CrFe4Pd (F-43m) by r2SCAN → bulk modulus 146 GPa
Ba(OH)2·H2O (No. 26) by r2SCAN+rVV10 → bulk modulus 43 GPa
Ag3Al5La2 (No. 72) by r2SCAN → bulk modulus 81 GPa
AsGe2Te3 (No. 71) by r2SCAN+rVV10 → bulk modulus 60 GPa